Simulation summary

## free-standing HfO$_2$ slab (parent phase: polar orthorhombic Pca21, orientation: (111), cation layers: 5), polar axis c, with 5 H2O taken up on each face per 45 Å² cell
r²SCAN+rVV10 results
remark: not checked against measurements
mean Bader charge of H2O bound to 1 cation (at the polarization's positive face): -0.02 e